Computed values

When CoW (space group P4/mmm) is calculated with PBEsol, the Debye temperature ΘD from the average sound velocity is 417.2 K. We ran MACE-MPA-0 (machine-learned potential) on Mg2Hg2S3Se (space group R3m) (-2% biaxial strain in the (11-20) plane) and found that its min. optical phonon freq. at Γ (imag. as negative) is 18.01 cm⁻¹. We ran vdW-DF on Cs3La3S5Te (space group Cm) (remark: doubtful: it includes the strain energy of another functional's geometry) and found that its E_mix (ref. CsLaTe2 and CsLaS2, both R3m) is 19.11 meV per atom. When AsAuO4 (space group I-4) is calculated with PBEsol (remark: without LO-TO splitting), the highest-frequency Γ mode without LO–TO splitting is 791 cm⁻¹. When FLiO4SZn (space group C2/c) is calculated with PBEsol, the harmonic average of the effective mass of holes over crystal directions is 1.986 m_e. When CClO2Pb (space group C2/m) (under biaxial strain of +2% in the (010) plane, other dimensions fixed) is calculated with HSE06, the calculated energy band gap is 4.4 eV. When SrAgBi (space group P63mc) (on the lattice of CaAgBi) is calculated with r2SCAN (remark: without LO-TO splitting), the highest-frequency Γ mode without LO–TO splitting is 161 cm⁻¹. When Mg2Pt2Y (space group I4/mmm) is calculated with PBEsol, the volume is 19 Å3/atom.